Calculated properties

H2O* → OH* + H* on Ru(0001) precovered with 2.9 PF3/nm², A = 1.02 nm² | harmonic transition-state theory on rev-vdW-DF2 (remark: this method missed its lab check on clean surfaces' barriers; any barrier to entering the layer is left out) | log10 of the reactive sticking coefficient at 300 °C, neglecting site blocking by the layer: -3.4
reaction HI* → H* + I* on Mo(110) precovered with 2.3 (Cp) per nm², A = 1.75 nm² | harmonic transition-state theory on optB88-vdW//rev-vdW-DF2 (remark: the same calculation in rev-vdW-DF2 missed its lab check on clean surfaces' barriers; any barrier to entering the layer is left out; the saddle is mainly another motion than the bond's breaking) | log10 of the reactive sticking coefficient at 300 °C, neglecting site blocking by the layer: 0.0